Calculated properties

compound & space group & system & method & remark & result \\
\hline
the aqueous cleavage of the Al-N bond of AlCl2(H2O)-NHAl(OH)2(H2O) (a cluster model of AlN) by H2O2 (keeping its O-O bond) & - & 3 further explicit waters, etchant at 1 mol/L, a path on which the metal first binds the new group & r2SCAN-D4/SMD//B3LYP-D4 & this method missed its lab check; the change with temperature is unreliable; the metal has fewer neighbors than in many solids, so may react far more easily than its film; the metal may hold too few waters; ωB97M-V's barriers on metals are below measured ones; forms with a further bridge, which can be much lower, were left out & log10 of the reaction rate per bond in 1/s from the Eyring equation at 80 °C with 1 M etchant 1.4 \\
wurtzite aluminum nitride & - & Y-Li pair (Y$_\text{Al}$–Li$_\text{Al}$), in its lowest form at each charge & DD-r2SCAN & not checked against measurements & relaxation volume in charge state -1 with the Fermi level at the valence band maximum 14.4 Å³; ΔV$_{rel}$ (q = -1, E$_{F}$ = E$_{C}$) 7.4 Å³; strain derivative of the defect formation energy, dE_f/dε, for biaxial tension in the (001) plane, q = -1, E$_{F}$ at the VBM -571 meV/%; rate of change of the formation energy with uniaxial-stress tensile strain along [100], q = -1, Fermi energy at the valence band edge, lowest value over orientations -207 meV/%; upper limit over orientations of the formation energy vs. tensile strain slope, uniaxial stress along [100], charge -1, Fermi energy at the valence band edge -195 meV/% \\
alpha-alumina & R-3c, rhombohedral & Nb dopant on an Al site (Nb$_\text{Al}$), charge 0, spin 1, about C3 symmetry, nucleus: Al with 6 O at 1.84 to 1.98 Å, 3.57 Å from the atom with the most spin, mean of 3 alike & DFT-HSE06 & the isotropic part lacks core polarization & smallest-magnitude principal value of the ²⁷Al hyperfine tensor 7.18 MHz; aluminum-27 A-tensor principal value ranked second by magnitude 7.29 MHz; principal ²⁷Al hyperfine coupling of largest magnitude 9.31 MHz \\
the reaction Al(CH3CH(CH2)CH3)2* + TiI4* → Al(CH3CH(CH2)CH3)2I* + TiI3* on Al-terminated Al3Ti(110) & - & - & rev-vdW-DF2 & this method missed its lab check & ΔE‡ from the separately adsorbed reactants 0.63 eV \\
oxygen interstitial (O_i) in a-In-Ga-Zn-O with In:Ga:Zn = 1:1:2 & - & mean over sites & DFT-r2SCAN & a learned potential made the glass; not checked against measurements; it may sooner change its charge at most sites; a lower hop is often missed & lowest single-hop barrier (charge 0, the O-O bond passes to another pair of O) 1.03 eV \\
bixbyite indium oxide & - & vacancy-Si pair (V$_\text{O}$–Si$_\text{In}$), charge +3, C1 symmetry, local vibrational mode: the 2nd highest of 4 & DFT-r2SCAN & its lab check passed, but had no case like this & harmonic vibrational wavenumber 815 1/cm; harmonic wavenumber for ²⁸Si → ³⁰Si isotopic substitution at the Si atom of the defect 807 1/cm \\
gas-phase dissociative electron attachment e⁻ + MoCl5(OSiMe3) → MoCl4(OSiMe3)⁻ + Cl & - & - & PBE0-D3(BJ)//ωB97X-D3(BJ) & not checked against measurements & thermochemical threshold at 0 K -2.09 eV \\
GeTe (germanium telluride) & R3m, rhombohedral & polar rhombohedral structure, in tension along [10-1-1], other stresses relaxed & RPBE & the same calculation in r2SCAN missed its lab check; the functionals may not fail in the same way & ideal tensile strength (first maximum of the true stress) 0.87 GPa \\
interstitial O near the SiO$_{2}$/Si(110) interface & - & 1.7 Å into the Si from interface 1, bonded to 2 Si at charge 0, bonded to 2 Si at charge -2 & HISS & one site in one model; a metastable level in HSE06; its rebonding leaves an atom further out short of a bond; its depth differs with its charge; the same calculation in HSE06 missed its lab check & Fermi energy relative to the Si VBM at which charge states -1 and -2 are equally stable 1.30 eV \\
diamond (C) & - & substitutional Mn, charge +1, spin 1, about C3v symmetry, nucleus: C with 4 C at 1.54 to 1.55 Å, 2.97 Å from the atom with the most spin, mean of 12 alike & DFT-HSE06 & - & isotropic ¹³C hyperfine coupling constant -1.09 MHz; dipolar ¹³C hyperfine coupling constant T (A∥ = a$_{iso}$ + 2T) 0.89 MHz; atomic spin population (Voronoi partitioning) -0.002 electrons; p-orbital spin population in the atom's PAW sphere -0.002 electrons \\
TaB$_{2}$ (tantalum diboride) & P6/mmm, hexagonal & Cl at an interstitial site (Cl$_\text{i}$), most stable site, Cl next to 1 B, Cl taken from HCl with release of H2 & DFT-r2SCAN & not checked against measurements; the real crystal is probably full of vacancies, unlike this ideal one; the small cell strains the interstitial, raising its energy & solution energy without ZPE correction 12.17 eV; E$_{sol}$ (with ZPE) 12.21 eV \\
3R-molybdenum disulfide & - & Ir dopant on a Mo site (Ir$_\text{Mo}$), in the growth that favours it most, with chemical potentials relative to the elements of -0.39 eV for Ir and -1.77 eV for Mo & r2SCAN+rVV10 with HSE06 band edges & not checked against measurements & ΔE$_{f}$(q = +3) with the Fermi energy at the VBM 2.95 eV; ΔE$_{f}$(q = +2) with the Fermi energy at the VBM 2.56 eV; ΔE$_{f}$(q = +1) with the Fermi energy at the VBM 2.43 eV; ΔE$_{f}$(q = 0) with the Fermi energy at the VBM 2.99 eV; ΔE$_{f}$(q = -1) with the Fermi energy at the VBM 3.82 eV; ΔE$_{f}$(q = -2) with the Fermi energy at the VBM 5.26 eV \\